Simulation summary

r2SCAN+rVV10 gives La2O2Te (101) [I4/mmm] with a BaSi2O5 (100) [Pnma] overlayer a work of separation per unit area of 0.76 J m⁻², a minimum distance across the interface d_min of 2.44 angstrom and an interface dipole Δ of -0.43 eV.
DFT (r2SCAN) gives Er3Si5 on Si(110), with segregated Ir a specific interfacial energy of -0.16 J m⁻².
HSE06 + spin-orbit coupling predicts that the AlN/In0.125Al0.75Ga0.125N heterojunction grown on In0.0625Al0.9375N(0001) (remark: this method failed a lab check: barrier for holes) has a valence band step from In0.125Al0.75Ga0.125N to AlN of -0.352 eV.
r2SCAN+rVV10 gives FeGa3 (111) [P42/mnm] with an YCu5 (0001) [P6/mmm] overlayer a minimum distance across the interface d_min of 2.38 angstrom and an interface dipole Δ of 0.53 eV.
r2SCAN+rVV10 gives GaP (110) [F-43m] with an AlInP2 (100) [P-4m2] [zincblende (110)] overlayer a work of separation per unit interface area of 2.18 J m⁻², a closest atomic contact across the interface of 2.34 angstrom and an interface dipole Δ of -0.01 eV.
r2SCAN+rVV10 gives P6/mmm NbB2(0001) on P31c Si3N4(10-10) a minimum distance across the interface d_min of 2.00 angstrom and an interface dipole Δ of -1.56 eV.
r2SCAN+rVV10 predicts that MoTe2 (001) [P21/m] with a LaCu2 (10-11) [P6/mmm] overlayer has a work of separation per unit area of 1.20 J m⁻², a minimum distance across the interface d_min of 2.64 angstrom and a contact potential V_c of -1.61 eV.
DFT (r2SCAN) predicts that O-terminated diamond (001) covered by ScPd2Ga has a specific interfacial energy of -2.67 J m⁻².
r2SCAN+rVV10 gives Ni (111)/BeO (10−10) a metal–substrate distance of 2.14 angstrom.
r2SCAN+rVV10 with HSE06 band edges predicts that the Al (110) [Fm-3m]/AgAlS2 (101) [I-42d] interface (remark: this method failed a lab check: a barrier's change between two metals on one substrate) has an n-type Schottky barrier of 1.43 eV and a p-type Schottky barrier of 1.76 eV.
r2SCAN+rVV10 gives Nb (110) [Im-3m] with a SrZrO3 (001) [Pnma] (distorted by relaxation) overlayer (remark: it rests on a soft mode; an idealized interface; this method failed its lab check) a relaxed-ion inverse interface capacitance of -0.3 m²/F and an excess equivalent oxide thickness Δt_eq with ions relaxed in the field of -0.1 angstrom.
r2SCAN+rVV10 with HSE06 band edges gives single-layer h-BN in contact with Zn (10-10) an n-type Schottky barrier of 2.911 eV and a p-type Schottky barrier of 2.71 eV.
DFT (r2SCAN) predicts that AlN (0001) covered by TaB has a specific interfacial energy of 3.27 J m⁻².
r2SCAN+rVV10 gives FeAl6 (111) [Cmcm] with a Pt3Te4 (0001) [R-3m] overlayer a work of separation per unit area of 1.02 J m⁻², a minimum distance across the interface d_min of 2.62 angstrom and a contact potential V_c of 0.45 eV.
r2SCAN+rVV10 with HSE06 band edges gives a film of PbZrO3 (011) [Pbam] on ScAlN2 (100) [Pmc21] [wurtzite (11-20)] a valence band step from ScAlN2 to PbZrO3 of -0.86 eV and a conduction band step from ScAlN2 to PbZrO3 of -1.54 eV.
DFT (r2SCAN) gives 6H-SiC (0001) covered by TaRh3 a specific interfacial energy of 1.02 J m⁻².